Calculated properties

formula  symmetry  system  lab value  theory  remark  result
intermetallic Ag₃Pd₅Ni₂  Pm  -  -  EAM (force field)  -  mean atomic volume 15 Å³ per atom
Sb2S3  P21/c  -  Sb2S3 (Pnma): band gap 1.7 eV (0 K)  LDA  -  calculated VBM–CBM gap 1.4 eV
BaCaIrAgN  Imma  +0.5% (001) biaxial strain  -  GGA-PBEsol  -  DOS within ~0.2 eV of EF 0.406 states/eV per atom; total energy per atom referenced to zero strain 0.692 meV/atom; mean in-plane stress σ∥ (positive = tensile) 1.014 GPa
intermetallic PtCuAl  Ama2  -  -  LDA (VWN)  -  DOS within ~0.2 eV of EF 0.344 states/eV per atom
MnO (manganese oxide)  P6₃mc  -  MnO (manganosite, Fm-3m): band gap 3.6 eV  GGA-PBEsol  not the ground state  calculated VBM–CBM gap 0.0 eV
Ti2Ir2BiSb  P-4m2  -  -  B3PW91  -  calculated lowest direct bandgap 2.025 eV
Pd2Co3In3  P-62m  -  -  PET-OMat-S (machine-learned potential)  -  elastic modulus C11 95.05 GPa; elastic modulus C12 146.7 GPa; elastic modulus C13 87.11 GPa; elastic modulus C33 112.5 GPa; elastic modulus C44 35.65 GPa
Hg₂Zn₃S₂Te₃  Imm2  -  -  LDA  -  mean atomic volume 26 Å³ per atom
BeGeSb₂  I-42d  -  -  r²SCAN  -  calculated lowest direct bandgap 0.618 eV
Ga₄P₃N  Cm  -  -  GGA-PBEsol  -  calculated VBM–CBM gap 0.0 eV
γ′-Ni3Al  Pm-3m  -  -  HISS  without LO-TO splitting  highest phonon wavenumber at q = 0 (without LO–TO splitting) 342 cm-1
MoSi (molybdenum silicide)  P4/nmm  -  -  HSE  -  DOS within ~0.2 eV of EF 0.241 states/eV per atom